Task: estimate the a mean-field microkinetic model on r²SCAN+rVV10//rev-vdW-DF2 (worse than guessing on published processes) result for two-step (AB) thermal ALD of Mo on single-crystal Mo(321), A = MoCl5, B = B2H6 (doses: 10 Pa for 2 s then 100 Pa for 10 s, with 5 s purges) (remark: this model missed its lab check; every site acts as a step edge in the model; saturation is unsure, as dense layers rebuild the surface; no growth of Mo; that may be false, as this functional puts deposition too far uphill).
Answer: net growth per cycle (GPC) of Mo at 200 °C 0.00 atoms/nm²